Formula	System	Functional	Remark	Binding energy Eb of the carbon 1s level with respect to the vacuum level of the surface without adsorbates (calibrated to one measured line) [eV]
(101) face of alpha-cristobalite SiO₂ carrying 4.9 hydroxyls per square nanometre as single silanols	C atom (in C4H10O2Sb; bonded to 3 H and C; one of 2 alike) of the adsorbed product of the step O-H* + Sb(OEt)3 → O-Sb(OEt)2* + EtOH, adsorbed at an areal density of 0.61/nm²	HSE06 ΔSCF on r2SCAN+rVV10 geometries	its lab check passed, but had no case like this; the product may have lower forms; less sure, as electrons probably drifted into a level that the hole pulls down	290.01